DFT results

Q: What does PBEsol give for MoHfTaP₃ (No. 146)?
A: The lowest optical phonon at the zone centre (negative if imaginary) is 142.9 cm⁻¹.

Task: estimate the r2SCAN result for ZnAl2SnN4 (I-4).
Answer: lowest optical phonon at the zone centre (negative if imaginary) 173.6 cm⁻¹, mean lattice thermal conductivity at 300 K 51.68 W/(m K), lattice thermal conductivity across the c axis at 300 K 51.69 W/(m K) and mean lattice thermal conductivity at 300 K with a single isotope of each element 55.57 W/(m K)

Q: What does r2SCAN give for MgLa2SnO6 (R-3) (+0.8% uniaxial strain along [0001])?
A: The lowest optical phonon at the zone centre (negative if imaginary) is -40.41 cm⁻¹, the mean electronic relative permittivity is 4.275, the long-wavelength refractive index (mean over directions) is 2.067 and the birefringence (extraordinary less ordinary index) is -0.073.

Q: What does HSE06 give for Pd₃Si (No. 221) (on the lattice of Ni3Si)?
A: The lowest optical phonon at the zone centre (negative if imaginary) is 233.1 cm⁻¹.

Q: What does r2SCAN give for VAl₃Fe₆Si₂ (No. 65) (+0.8% uniaxial strain along [001])?
A: The lowest optical phonon at the zone centre (negative if imaginary) is 196.2 cm⁻¹.

Task: estimate the PBEsol result for Na₂AsPS₄ (No. 1) (+2% uniaxial strain along [001], other dimensions held).
Answer: lowest optical phonon at the zone centre (negative if imaginary) 55.97 cm⁻¹, mean electronic relative permittivity 5.579 and long-wavelength refractive index (mean over directions) 2.362

Task: estimate the PET-OMat-S (machine-learned potential) result for Al₃GaN₃As (No. 6) (+1.6% uniaxial strain along [100], other dimensions held).
Answer: lowest optical phonon at the zone centre (negative if imaginary) 108.2 cm⁻¹

Task: estimate the PBEsol result for HfCo₂Si₂ (No. 139) (-0.75% biaxial strain in the (100) plane).
Answer: lowest optical phonon at the zone centre (negative if imaginary) 144.5 cm⁻¹

Q: What does r2SCAN give for AuW₅ (No. 65)?
A: The lowest optical phonon at the zone centre (negative if imaginary) is 27.62 cm⁻¹.

Task: estimate the r2SCAN result for stannite Cu2CdSiTe4 (I-42m) (+0.5% biaxial strain in the (001) plane).
Answer: lowest optical phonon at the zone centre (negative if imaginary) 44.78 cm⁻¹

Task: estimate the N12 result for CuTa₂ (No. 139).
Answer: lowest optical phonon at the zone centre (negative if imaginary) 110.6 cm⁻¹

Q: What does PBEsol give for TiNi (No. 11) (+2.4% shear strain between [100] and [010]) (remark: doubtful: it relaxed to a cell whose proportions differ from the given one's by over 8%)?
A: The lowest optical phonon at the zone centre (negative if imaginary) is 155.0 cm⁻¹.